Calculated properties

- gas-phase reaction Zr(tBu)4 → Zr(tBu)3 + tBu: ωB97M-V//PBE0-D3(BJ) (remark: not checked against measurements) reaction enthalpy for bond cleavage at 298 K 261.1 kJ/mol, reaction free energy at 298 K and 1 bar 192 kJ/mol, reaction free energy at 500 K and 1 bar 145 kJ/mol, reaction free energy at 700 K and 1 bar 100 kJ/mol